Simulation summary

Task: estimate the LDA result for Ta2CSi [Pmmn, no. 59].
Answer: D(E) averaged from about 0.2 eV below to about 0.2 eV above E_F 0.523 states/eV per atom